Simulation summary

- RuAl ALD (thermal, substrate: Al-terminated RuAl(100), pulse 1: Ru(acetylacetonate)3, pulse 2: Al(CH3)3, pulse 3: H2), doses: 10 Pa for 2 s then 100 Pa for 10 s then 100 Pa for 10 s, with 5 s purges, acac: acetylacetonate: a mean-field microkinetic model on rev-vdW-DF2 (worse than guessing on published processes) (remark: this model missed its lab check; the model has no sink for the precursor's carbon, so any that stays limits growth; saturation is unsure, as dense layers rebuild the surface; the cycles deposit an excess of the co-reactant's metal, with solid Al2O3 favoured; the co-reactant alone keeps depositing its own metal) net growth per cycle (GPC) of Al at 400 °C 3.6 atoms/nm², net growth per cycle (GPC) of Ru at 400 °C 0.042 atoms/nm²
- NiAl(110) + 8.7 Br/nm² (adsorbed on the bare surface), reaction HBr(g) → Br(surface) + 1/2 H2(g), simulation cell with a 0.92 nm² cross-section parallel to the surface: RPBE//r2SCAN+rVV10 (remark: r2SCAN+rVV10 missed its lab check) mean ΔE_rxn from zero up to this coverage -0.66 eV
- gaseous GeEt2, name: diethylgermanium: ωB97M-V//ωB97X-D3(BJ) contribution of germanium 4p atomic orbitals to the molecular orbital that loses an electron on vertical ionization 47 %, contribution of carbon 2p atomic orbitals to the molecular orbital that loses an electron on vertical ionization 22 %, contribution of germanium 4s atomic orbitals to the molecular orbital that loses an electron on vertical ionization 17 %, contribution of hydrogen 1s atomic orbitals to the molecular orbital that loses an electron on vertical ionization 9 %, RMS radius of the vertically ionized orbital 1.9 Å
- Ge–Si bond oxidation in Ge(SiH3)2(OH)-SiH3 (SiGe cluster model) by aqueous H2O2, 3 additional explicit water molecules, 1 M etchant, stepwise oxidation: ωB97M-V/SMD//B3LYP-D4 (remark: this method missed its lab check) ΔG(separated reactants → reactant complex) at 25 °C 19.3 kJ/mol, ΔG‡(TS1) relative to separated reactants (Si–O formation + 2 H transfers, 25 °C) 79.9 kJ/mol, free energy of INT1 (bond still intact) relative to isolated reactants at 25 °C 51.1 kJ/mol, Gibbs energy of the Ge–Si cleavage transition state (TS2) at 25 °C measured from the reactants at infinite separation 82.3 kJ/mol, free energy of INT2 (bond broken, no replacement group bound) with respect to the isolated reactants at 25 °C 45.1 kJ/mol, Gibbs energy of the third transition state relative to the separated reactants (Ge-O forms, O-O breaks and 2 H transfers, 25 °C) 104.5 kJ/mol
- clean Mo(110), reaction C4H7O* + H2O → butanal + OH* at a full inhibitor layer of butanal (bound by butanal → C4H7O* + ½ H2; 5.9 per nm²), A = 1.54 nm², P = 10 Pa: transition-state theory on r2SCAN+rVV10 (remark: this method missed its lab check on layers' densities and losses; a higher saddle may lie on the way; the reference surface relaxed to a lower form) activation energy for reaction out of the adsorbed state from the Arrhenius equation at 250 °C 0.47 eV, log10 of the pre-exponential factor for the reaction from the adsorbed state in s⁻¹ at 250 °C 10.8, log10 k_fwd (k_fwd in s⁻¹, adsorbed reactant) at 250 °C 6.3, decadic logarithm of the reverse reaction rate constant, k in s⁻¹, at 250 °C 3.8, log10 of the fraction of impinging molecules that react at 250 °C -7.6
- monoclinic HfO2 (P21/c), La on Hf's site next to interstitial H, net spin 1 μB at charge +1 and 0 μB at charge 0, in a metastable form at charge 0: DFT (r2SCAN) (remark: one charge would lose its carrier to a band; the host also self-traps holes; such energies were too low in their lab check) vertical absorption energy for exciting a valence band electron to the defect at charge +1 1.16 eV
- bare CuO(111), reaction Cu* + 2 Hacac(g) → Cu vacancy holding 2 H + Cu(acac)2(g) at a top Cu atom (originally bonded to 3 O), 1.39 nm² cell: r2SCAN+rVV10 (remark: this method missed its lab check on which materials etch; another spin state is close in energy; r2SCAN+rVV10 distorts this crystal's cell) overall reaction energy per removed atom -0.68 eV
- non-crystalline In–Ga–Zn oxide with [In]:[Ga]:[Zn] = 1:4:1, Ga atom (bonded to 5 O; 3.51 Å from the defect) at interstitial H (charge -1; as a hydroxyl; nearest metals Ga at 2.6 Å, In at 2.7 Å, In at 2.8 Å, In at 2.9 Å and Zn at 2.9 Å): DFT (r2SCAN) (remark: not checked against measurements; a learned potential made the glass; metals trap two of the electrons, and in HSE06 such forms are almost never as stable as charge +1; includes a lasting rearrangement of the glass; without the cell's charged background, about 0.2 eV higher per unit of positive charge; with the core hole its sign may differ) Ga 1s binding energy shift without final-state effects, relative to the Ga average in the defect-free film 0.15 eV, Ga 1s binding energy shift in the initial-state approximation, relative to the same atom without the defect -0.11 eV